Q: What does SCAN give for the Ga_Al× defect (site 1 of 3) in Al₅Ga [P-3m1] (gallium-rich, 24 atoms/cell) (remark: doubtful: it includes the strain energy of another functional's geometry)?
A: The energy of formation is 0.02 eV.

Task: estimate the PBEsol result for the v_Yb× defect in Ru₂YbSi₂ [I4/mmm] (pure-element reservoirs, 25-atom supercell).
Answer: energy of formation 4.46 eV

Q: What does HSE06 give for the Nb_Zn× defect in ZnNb₄C₂P [P-6m2] (pure-element reservoirs, 32-atom supercell) (remark: doubtful: it includes the strain energy of another functional's geometry)?
A: The energy of formation is 1.10 eV.

Task: estimate the PBEsol result for a neutral H interstitial in Ga5AlN3P3 [Cm] (36-atom cell, from the pure elements).
Answer: energy of formation 1.46 eV

Task: estimate the SevenNet-0 (machine-learned potential) result for the Va_V× defect in VBr₂I [Cmcm] (pure-element reservoirs, 32-atom supercell) (remark: doubtful: it includes the strain energy of another functional's geometry).
Answer: energy of formation 2.18 eV

Q: What does r²SCAN give for the v_Mn× defect in MnLaGe [P4/nmm] (pure-element reservoirs, 24-atom supercell) (remark: doubtful: it relaxed to a cell whose proportions differ from the given one's by over 8%)?
A: The energy of formation is 0.67 eV.

Q: What does MACE-MPA-0+D3(BJ) (machine-learned potential) give for the v_O× defect in BaP₂O₄H₄ [Ccce] (pure-element reservoirs, 44-atom supercell)?
A: The energy of formation is 4.61 eV.

Q: What does r²SCAN give for the v_Zr× defect (8-fold site) in Zr₂Sb [I4/mmm] (zirconium-rich, 30 atoms/cell)?
A: The energy of formation is 1.25 eV.

Task: estimate the MACE-MPA-0 (machine-learned potential) result for a neutral Mg vacancy (site 2 of 2) in MgZnO2 [C222] (24-atom cell, from the pure elements).
Answer: energy of formation 7.28 eV

Task: estimate the SOGGA result for the Hᵢ× defect in PtTaTe₅ [Cmcm] (pure-element reservoirs, 42-atom supercell) (remark: doubtful: it includes the strain energy of another functional's geometry).
Answer: energy of formation 0.70 eV

Q: What does PET-OMat-S (machine-learned potential) give for a neutral Cd-on-Te antisite in Cd7Se5Te2 [I-4m2] (28-atom cell, from the pure elements)?
A: The energy of formation is 2.57 eV.

Q: What does HSE06 give for the v_Ti× defect in Al₄Co₂TaTi [Pmm2] (pure-element reservoirs, 32-atom supercell) (remark: doubtful: it includes the strain energy of another functional's geometry)?
A: The energy of formation is 3.85 eV.